Calculations on hafnium(IV) silicate in P-421m, no. 113 (P = 2.5 GPa) with r2SCAN yield an electron effective mass m* of 1.60 m0. Calculations on MoGeC2 in P3m1, no. 156 (ε_[0001] = +1.5%, uniaxial) with r2SCAN yield a density of states within about 0.2 eV of the Fermi energy of 0.424 states/eV per atom. Calculations on ordered Cd0.8Hg0.2Se in P63mc, no. 186 with Stillinger-Weber (force field) yield a Debye temperature from elastic constants of 233.3 K. Calculations on tungsten triselenide in Pm-3m, no. 221 with r2SCAN+D3(BJ) yield a calculated energy band gap of 0.00 eV. Calculations on TiFe6Ge6 in P6/mmm, no. 191 with PBEsol yield a calculated energy band gap of 0.00 eV. With PBE+D3(BJ), we obtain for NaLiB2F8 in Amm2, no. 38 (under biaxial strain of +1% in the (010) plane) an electron effective mass m* of 0.67 m0. Calculations on GeSi5N8 in I-4 with HSE06@PBE yield a calculated smallest valence-to-conduction band gap at the same k-point of 5.216 eV. Calculations on Ti2CrN3 in P-3m1 (+6.75% shear strain between [1-100] and [0001]) with PBEsol yield a net magnetic moment μ of 0.33 μ_B/atom.